ZnCdO₂ (space group #122), neutral vacancy on the Zn sublattice (V_Zn), supercell of 32 atoms / DFT-HSE06 / computed energy separation between the highest filled and lowest empty states: 0.545 eV / M_tot per cell: 2 μ_B / maximum local spin moment: 0.416 μ_B
copper zinc silicon selenide (space group #121), Ga on the Zn site (Ga_Zn), on 1 of 4 sublattice sites / DFT-PBEsol / computed energy separation between the highest filled and lowest empty states: 0.000 eV
Sn₂CuPdLa(100) (space group #11), film thickness 9.1 Å / DFT (LDA) (remark: doubtful: it includes the strain energy of another functional's geometry) / specific surface energy: 1.21 J m⁻²
In₂MgSiO₆ (space group #87) / DFT-r2SCAN / ρ: 6.264 g cm⁻³ / avg. NN distance r_NN: 1.874 Å / a: 5.276 Å / lattice constant c: 7.199 Å / avg. distance from In to its 12 NNs: 2.631 Å
orthorhombic tungsten phosphide(110), film thickness 4.2 Å / DFT-HSE06 / work function Φ: 4.72 eV
YSeO₃F(010) (space group #11), film thickness 3.5 Å / HISS / computed E_g^dir: 6.342 eV
RuTl₂Cl₂Br₄(001) (space group #12), film thickness 11.7 Å / DFT-PBEsol / magnetic moment: 0.22 μB/atom
KVCl6 (space group F-43m) / PET-OMat-S (machine-learned potential) / cell volume per atom: 30.8 A^3/atom
AlB₅N₆ (space group #156) / GW (G0W0@HSE06) / computed max. energy gap near E_F: 5.291 eV / computed energy separation between the highest filled and lowest empty states: 5.291 eV
BiLu₃O₃ (space group #12), Sn on the Bi site (Sn_Bi), on 1 of 4 sublattice sites / DFT-PBEsol / density of states within about 0.4 eV of the Fermi energy: 0.081 states/eV per atom
Pt₂GdSi₂(100) (space group #129), film thickness 8.3 Å / BEEF-vdW / density of states within about 0.2 eV of the Fermi energy: 0.503 states/eV per atom / spin polarization P close to the Fermi level: -35.10 % / maximum local spin moment: 6.751 μ_B
SnZnY₂(010) (space group #11), film thickness 4.2 Å / DFT-HSE06 (remark: doubtful: it includes the strain energy of another functional's geometry) / specific surface energy: 1.16 J m⁻²